Computed values

The complex formed by a zinc-on-gallium antisite and a missing oxygen atom (Zn_Ga–v_O) in indium gallium zinc oxide (InGaZnO₄) (space group P2/m) (Ga and Zn ordered in rows, charge 0, spin 1/2, on the O site with 2 Ga and 2 Zn at a mean 1.99 Å, about Cs symmetry, nucleus: Zn with 4 O at 1.97 to 2.12 Å, part of the defect, 3.35 Å from the atom with the most spin) was studied in HSE06 (remark: this charge is never the stable one; the isotropic part lacks core polarization), where its ⁶⁷Zn HFC tensor eigenvalue of least magnitude equals 53.8 MHz, its zinc-67 hyperfine interaction along the principal axis of intermediate coupling strength equals 56.0 MHz and its largest-magnitude principal value of the ⁶⁷Zn hyperfine tensor equals 66.0 MHz.